Simulation summary

Q: What does PBEsol give for I at the Se position (site 2 of 3) in Pb₇S₄Se₃ (P1) (1 out of 6) (remark: doubtful)?
A: The ΔE_sub is 0.81 eV.